Computed values

At the HSE06+D3(BJ) level, AuZrF6 in #2 shows a computed VBM–CBM gap of 0.00 eV. At the DFT (PBEsol) level, C40 tungsten disilicide (-1% isotropic strain within the (10-10) plane) shows a lowest ω_opt(Γ) (< 0 if imaginary) of 157.1 1/cm.